{"formula": "barium copper phosphide (Ba3Cu4P4)", "sg": "P-3m1", "case": "B_P (3-fold site), 1 of 12 replaced", "xc": "HSE06", "energy of substitution [eV]": 4.6}
{"formula": "Zr3Rh2PdAl3", "sg": "P-62m", "case": "(10-10) surface, 12.3 Å film", "xc": "PBEsol", "calculated band gap [eV]": 0.0}
{"formula": "V-Mo compound VMo", "sg": "Fd-3m", "case": "Va_Mo^×, 32-atom supercell, V-rich conditions", "xc": "HSE06", "remark": "doubtful: it includes the strain energy of another functional's geometry", "formation energy E_f [eV]": 3.8}
{"formula": "magnesium vanadium oxide (MgV2O5)", "sg": "Cmcm", "xc": "PBEsol+DMFT", "maximum long-time d-shell magnetic moment in the paramagnetic phase [μ_B]": 1.018, "instantaneous d-shell moment (maximum over sites) [μ_B]": 1.593}
{"formula": "Nb-Co compound NbCo5", "sg": "F-43m", "xc": "TM", "density of states N(E) averaged over approximately EF ± 0.4 eV [states/eV per atom]": 1.327, "spin polarization near the Fermi level [%]": -61.40, "max. atomic spin moment ms [μ_B]": 1.613}
{"formula": "ZrPt2S3Se3", "sg": "P3m1", "case": "As substituting for Se (site 2 of 3), 1 in 12", "xc": "r²SCAN+D3(BJ)", "energy of substitution [eV]": 0.6}
{"formula": "SrAuBi", "sg": "F-43m", "case": "(110) surface, 5.0 Å film", "xc": "LDA", "remark": "doubtful: it includes the strain energy of another functional's geometry", "surface energy γ [J/m^2]": 0.8}
{"formula": "Mg-Zr-Ag compound MgZrAg", "sg": "P4/nmm", "case": "(100) surface, slab thickness = 11.5 Å", "xc": "HSE12", "remark": "doubtful: it includes the strain energy of another functional's geometry", "surface energy γ [J/m^2]": 1.4}
{"formula": "WVS3Se", "sg": "Imm2", "xc": "LDA", "density of states N(E) averaged over approximately EF ± 0.4 eV [states/eV per atom]": 0.361, "spin polarization near the Fermi level [%]": -5.96, "max. atomic spin moment ms [μ_B]": 0.512}
{"formula": "Pb2SSe", "sg": "I41/amd", "case": "(110) surface, 10.6 Å film", "xc": "LAK", "electron affinity [eV]": 4.1}
{"formula": "Zr-V-W compound Zr2V3W", "sg": "R-3m", "case": "neutral vanadium-on-W antisite, 24-atom supercell", "xc": "r²SCAN", "mean outward relaxation of the nearest neighbours around the defect [Å]": -0.033, "largest host-atom relaxation distance [Å]": 0.035}
{"formula": "magnesium manganese phosphide (MgMn6P4)", "sg": "P-6m2", "case": "Mg_P^× (6-fold site), 33-atom supercell", "xc": "PBEsol+DMFT", "maximum long-time d-shell magnetic moment in the paramagnetic phase [μ_B]": 2.366, "instantaneous d-shell moment (maximum over sites) [μ_B]": 2.852}